{"formula": "H/Ge(100)-(2×1) at one H per dimer atom", "case": "methylsilane adsorbed, 1.28 nm² cell, gas at 10 Pa", "xc": "transition-state theory on rev-vdW-DF2//r2SCAN+rVV10", "remark": "not checked against measurements", "log10 of the equilibrium fractional coverage of the molecular (non-dissociated) precursor state at 250 °C, ignoring its reactions": -9.2}
{"formula": "quartz (silica)", "sg": "P3221, No. 154", "case": "carbon-for-silicon substitution next to a phosphorus-for-silicon substitution, charge +1, atom: O with 1 P at 1.47 Å, 1.5 Å from the defect", "xc": "DFT (r2SCAN)", "net Bader charge on O in the ground state [e]": -1.47, "Δq_Bader(O) relative to the pristine bulk [e]": 0.15}
{"formula": "N at the Σ11 [1-10] symmetric tilt grain boundary with (113) boundary plane in fcc Cu", "case": "interstitial, 4.72 solute atoms per nm²", "xc": "r2SCAN + Landauer transport", "remark": "this method missed its lab check on pure metals' clean boundaries; may not be converged", "ΔRA relative to the clean boundary [fΩ m²]": 0.717, "specific resistance [fΩ m²]": 0.782, "R̄ [%]": 47.0, "G/A (Landauer) [×10¹⁵ S/m²]": 0.6013}
{"formula": "atomic Cl adsorbed on the clean TaC(100) surface", "case": "coverage 0.78 per nm²", "xc": "r2SCAN+rVV10", "remark": "this method missed its lab check", "electronic adsorption energy ΔE_ads, exothermic negative [eV]": -4.05, "adsorption energy relative to ½ Cl2 [eV]": -2.74}